{"compound": "HfGe2O6", "space_group": "C2/c", "method": "DFT-r2SCAN", "B0 [GPa]": 90}
{"compound": "LaCdTl intermetallic", "space_group": "P63/mmc", "method": "DFT-r2SCAN", "B0 [GPa]": 54}
{"compound": "langasite-type Sr3Fe3TaSi2O14", "method": "derived from displacements and Berry phases for the dielectric response (r2SCAN+U)", "mean polar phonon frequency [1/cm]": 67}
{"compound": "UNiIr2 intermetallic", "space_group": "P4/mmm", "method": "DFT-r2SCAN", "site magnetic moment (max.) [Bohr magnetons]": 0.92, "Js [T]": 0.07, "Fermi-level spin polarization magnitude [%]": 82}